{"formula": "monoclinic HfO₂ with a fluorinated (001) face carrying bridging fluorine at an areal density of 7.6 nm⁻²", "case": "Si atom (in F3Si; bonded to 3 F, and to O of the surface) of reacted SiF4 (split into F3Si (on Hf and O) and F (on Hf)), at a coverage of 0.95/nm²", "xc": "r2SCAN+rVV10", "remark": "one of several forms of this termination; the surface is metastable, as it has a lower form; other products may be lower", "minimum Si–F bond length [angstrom]": 1.55, "largest bonded Si–F distance [angstrom]": 1.62, "adsorbate–surface Si–O bond length [angstrom]": 1.60, "perpendicular height above the outermost heavy atom of the adsorbate-free substrate [angstrom]": 1.3}